Within r²SCAN, a Ga atom (neighbours O at 1.87, 1.87 and 1.87 Å; H at 1.64 Å; nearest metal Ga at 3.09 Å; 1.64 Å from the defect) at an O vacancy holding one H (charge 0; as H on metal; the missing O was bonded to 3 Ga; nearest metals Ga at 1.8 Å, Ga at 2.2 Å, Ga at 2.2 Å, Ga at 3.0 Å and Ga at 3.2 Å) in amorphous Ga$_{2}$O$_{3}$ (a-Ga$_{2}$O$_{3}$) (remark: not checked against measurements; a learned potential made the glass; this method's Ga and In couplings were 30 to 70% too small in two measured radicals; the isotropic part lacks core polarization; this form is never the stable one in HSE06) is found to have an isotropic ⁶⁹Ga hyperfine coupling of 1281 MHz, a principal ⁶⁹Ga hyperfine value (smallest in size) of 1247 MHz, a principal ⁶⁹Ga hyperfine value (middle in size) of 1249 MHz and a principal ⁶⁹Ga hyperfine value (largest in size) of 1346 MHz.